First-principles data

1. ReTe₂ (rhenium ditelluride) (P3̄m1): LDA magnetization M 0.31 Bohr magnetons per atom
2. CdHgSe₂ (P3m1): Stillinger-Weber (force field) bulk modulus B 53 GPa
3. InBNSb (Cm): r2SCAN+rVV10 density of states within about 0.2 eV of the Fermi energy 0.320 states/eV per atom, ⟨vF⟩ 7.046 10⁵ m/s
4. Mg₃Zn₅O₈ (Pm), Pm order with 46% unlike pairs: rigid-ion Morse (force field) energy per atom referenced to the Pm-ordered phase with 42% unlike pairs 0.382 meV/atom